First-principles data

Compound & Space group & System & Theory & Result \\
\hline
Cs₂O₉V₄ & I4̄2d & j: 0.1, double counting: following, bands: pbesol, kelvin: 600 & PBEsol+DMFT at 600 K with J = 0.1 eV & DMFT magnetic-ion character of the band-edge states (lesser of the two edge values, 0 if there is no gap or a broad band defines it) 0.00 % \\
GaMg₂N₄P & Pmn2₁ & - & r2SCAN+rVV10 & ΔEf -1.02 eV/atom \\
Al₂Ga₂Mn₃ & C2/m & - & r²SCAN & maximum magnetic moment on an individual atom 3.25 μ_B; magnetization 0.00 T; Fermi-level spin polarization magnitude 0.00 %; magnetic energy difference ΔE = E_other − EFM (lowest-energy other order) -84 meV per magnetic atom \\
CaMgTe₂ & R3̄m & - & r²SCAN & calculated density 4.53 g/cm3; formation energy with respect to competing phases 52 meV/atom; cohesive energy Ec 3.52 eV/atom \\